Formula & Case & Theory & Remark & Result \\
\hline
α-cristobalite SiO2(101) with 4.9 single silanols per nm² & band of the Si-O stretch of OH bonded to Si (mixed with the motion of the slab's own bonds; 4 modes per cell) at the reacting site after the step In-O-H* + HfCl4 → In-O-HfCl3* + HCl (earlier: InMe3 binds at O-H and loses Me as CH4, then H2O replaces the grafted group's Me with OH, releasing CH4 (twice)), 1.6 nm² cell & PBEsol & not checked against measurements; another conformer than in r2SCAN+rVV10; the product may have lower forms; rough, from few k-points & infrared intensity per cell, sum of the two in-plane polarizations 270 km/mol \\
β-Si3N4(0001) functionalized with NH2 at 6.0/nm² and NH at 6.0/nm² & band of the twist of CH2 bonded to C and N (the higher in wavenumber of 2 such; one mode per cell) at the reacting site before the step N-Hf(NH2)(NEtMe)2* + NH3 → N-Hf(NH2)2(NEtMe)* + HNEtMe (earlier: Hf(NEtMe)4 binds at N-H and loses NEtMe as HNEtMe, then NH3 replaces the grafted group's NEtMe with NH2, releasing HNEtMe), lateral cell size 1.5 nm² & r2SCAN+rVV10 & not checked against measurements & integrated IR absorption intensity per cell, polarised along the surface normal 5.6 km/mol \\
amorphous InGaZnO4 with 6.9 OH per nm² & band of the Si-H stretch of SiH2 bonded to two O (2 modes per cell) at the reacting site after the step O-SiH2(NHtBu)* + H2O → O-SiH2(OH)* + tBuNH2 (earlier: SiH2(NHtBu)2 binds at O-H and loses NHtBu as tBuNH2), 1.2 nm² cell & PBEsol & not checked against measurements; one small patch, and a learned potential made the glass; the product may have lower forms; rough, from few k-points & infrared intensity per cell, sum of the two in-plane polarizations 220 km/mol \\
bare Mo(110) & band of the Si-H stretch of SiH bonded to four Mo (one mode per cell) at the reacting site before the step SiH2* → SiH* + H* (earlier: SiH4 dissociates at its bond to H, then the fragment gives H to the face), 1.1 nm² cell & r2SCAN+rVV10 & not checked against measurements & integrated IR absorption intensity per cell, polarised along the surface normal 34 km/mol \\